Calculated properties

1. Ta3SbO10 (Pmm2, No. 25), uniaxial strain ∥ [001]: +2.4%, transverse dimensions constant: DFT (PBEsol) electron effective mass 0.63 electron masses
2. InGaTe3 (C2/m, No. 12): DFT-LDA density of states within about 0.2 eV of the Fermi level 0.213 states/eV per atom
3. SrTi2ZrO6 (P4/mmm, No. 123), 8 GPa: DFT (PBEsol) change in volume -3.699 %
4. ordered In0.5Al0.5N (P3m1, No. 156): PBE0 calculated band gap 2.81 eV; vs expt.: In0.5Al0.5N (alloy, wurtzite, P63mc): optical gap 2.56 eV (film, sputtered on sapphire, degenerate n-type 10^20-10^21 cm-3, Burstein-Moss shifted)
5. wurtzite cadmium sulfide: r2SCAN meta-GGA (remark: doubtful: it includes the strain energy of another functional's geometry) energy relative to the zinc blende structure -2.73 meV/atom
6. Sc2GaN3 (P-3m1), on the lattice of Sc2AlN3: HSE03 calculated smallest direct gap 2.174 eV
7. Fe7W (Im-3m, No. 229), shear strain of +0.75% between the [110] and [001] directions: DFT-LDA magnetic moment 1.67 μB per atom
8. Hf2ZrTiO8 (P2, No. 3), (001)-plane biaxial strain: +2%: DFT (PBEsol) mean in-plane stress, positive in tension 5.554 GPa
9. TiSnSSe3, sheet, -2% uniaxial strain along a shortest lattice vector: DFT (PBE) lattice constant a 3.568 Å, lattice constant b 6.651 Å, mean distance to the nearest neighbour 2.549 Å, height between the outermost atoms 3.155 Å, shortest distance from Sn to its first shell of neighbours 2.675 Å, longest distance from Sn to its first shell of neighbours 2.830 Å
10. magnesium germanium nitride (P3m1, No. 156), uniaxially strained by +1.6% along [0001]: DFT (PBE) lattice constant a 3.236 Å, lattice constant c 5.504 Å, density 4.157 g/cm³, mean distance to the nearest neighbour 1.902 Å, mean transverse strain -0.274 %; vs expt.: unstrained MgGeN2 (Pna21): density 4.41 g/cm³ (X-ray density, X-ray powder diffraction)
11. Sr2SnMnO6 (P4/mmm, No. 123): DFT (PBE) (remark: not the ground state; doubtful) density of states within about 0.2 eV of the Fermi level 0.123 states/eV per atom, spin polarisation near the Fermi level 60.38 %
12. ZnSiPSb (Pmm2, No. 25): DFT (PBE) (remark: doubtful) density of states within about 0.2 eV of the Fermi level 0.157 states/eV per atom